Formula, Symmetry, Theory, Result
La₄RhAl₁₂, Im3̄m, r2SCAN, "per-atom electron population of the occupied La(5d) states 2.8; lanthanum 5d band centre (filled states only, Fermi level at zero) -2.21 eV; per-atom electron population of the occupied La(4f) states 0.1; lanthanum 4f band centre (filled states only, Fermi level at zero) -1.33 eV; per-atom electron population of the occupied Rh(4d) states 8.5; rhodium 4d band centre (filled states only, Fermi level at zero) -2.67 eV"
Hf9W4Se, P63/mmc, r2SCAN, "per-atom electron population of the occupied Hf(5d) states 3.0; hafnium 5d band centre (filled states only, Fermi level at zero) -1.90 eV; per-atom electron population of the occupied W(5d) states 5.0; tungsten 5d band centre (filled states only, Fermi level at zero) -2.33 eV; per-atom electron population of the occupied Se(4p) states 4.4; selenium 4p band centre (filled states only, Fermi level at zero) -5.99 eV"
LaRh2In, P4/mmm, r2SCAN, "per-atom electron population of the occupied In(5s) states 1.1; indium 5s band centre (filled states only, Fermi level at zero) -6.48 eV; per-atom electron population of the occupied In(5p) states 2.0; indium 5p band centre (filled states only, Fermi level at zero) -3.13 eV"
ReSeS, P1̄, r2SCAN+rVV10, per-atom electron population of the occupied Re(5d) states 5.5; normalized first moment of the occupied Re 5d projected density of states about the VBM -3.19 eV; per-atom electron population of the occupied Se(4p) states 4.3; normalized first moment of the occupied Se 4p projected density of states about the VBM -3.13 eV; per-atom electron population of the occupied S(3p) states 4.2; normalized first moment of the occupied S 3p projected density of states about the VBM -4.21 eV